GaAlSb2 (R3m)
functional: r2SCAN + spin-orbit coupling
remark: The undoped crystal's own electrons and holes change the coefficient by 10 μV/K or more up to 10¹⁸ per cm³ at 600 K and up to 10¹⁹ at 900 K, and the second set's often at heavier doping and lower temperature too. Those values hang on the gap, and on giving electrons and holes the same relaxation time. r2SCAN usually makes a gap too narrow. HSE06 gives these bands a gap of 0.81 eV
thermopower S (undoped, T = 300 K): -545 μV K⁻¹
thermopower S (undoped, T = 600 K): -267 μV K⁻¹
thermopower S (undoped, T = 900 K): -184 μV K⁻¹